First-principles data

KAu3Sn3 (space group Pmmn) was studied in optB86b-vdW (remark: doubtful: it includes the strain energy of another functional's geometry), where its formation energy per atom equals -0.31 eV per atom. Within r²SCAN, a sheet of TiSe2 (space group R-3m) (3 layers) is found to have a density of states within about 0.2 eV of the Fermi energy of 0.227 states/eV per atom. A neutral Ti interstitial (Ti_{i}) in Ti4As3 (space group I-43d) (28-atom cell) was studied in r²SCAN, where its largest host-atom relaxation distance equals 0.316 Å. Substitutional Au on the Hg site (Au_{Hg}) in Mg3HgSe4 (space group Pmn21) (1 in 4) was studied in r2SCAN+D3(BJ)-ATM, where its substitutional energy equals 1.74 eV. K substituting for Sr (site 3 of 3) in SrSiO3 (space group P-1) (1 in 6) was studied in LDA (remark: doubtful: it includes the strain energy of another functional's geometry), where its substitutional energy equals 4.95 eV. Within HSE06, the neutral Mg vacancy (V_{Mg}) (next to 4 In and 6 Mg) in Mg7In2Ga (space group P3m1) (70-atom cell) is found to have a density of states within about 0.4 eV of the Fermi energy of 0.324 states/eV per atom. monoclinic lanthanum orthotantalate (space group P21/c) was studied in SevenNet-0+D3(BJ) (machine-learned potential), where its formation energy per atom equals -3.34 eV per atom. Within DD-RSH-CAM, Pb substituting for Cu in KCuTe (space group P63/mmc) (1 in 8) (remark: doubtful) is found to have a theoretical width of the largest electronic gap close to EF of 0.961 eV, a theoretical highest occupied to lowest unoccupied eigenvalue gap of 0.000 eV, a total spin magnetic moment of the cell of 0.000 μ_B and a largest local magnetic moment (spin contribution) of 0.000 μ_B.